Calculated properties

Interstitial Ti in gallium(III) phosphide was studied in HSE06, where its d_min(Ti–Ga), q = +2 equals 2.57 Å, its d_min(Ti–Ga), q = +1 equals 2.54 Å and its d_min(Ti–Ga), q = 0 equals 2.46 Å.